First-principles data

Calculations on the gas-phase protolysis Ti(N(CH3)2)3Cp + HI → Ti(N(CH3)2)3I + CpH with ωB97X-D3(BJ) yield a length of the newly formed Ti–I bond in the first product of 2.63 angstrom, a Mayer bond order of the new Ti-I bond in the first product of 0.97, a Hirshfeld charge q(Ti) in the first product of 0.41 e, a newly formed H–C bond distance in product 2 of 1.11 angstrom and a H–C Mayer bond order in the second product (new bond) of 0.92.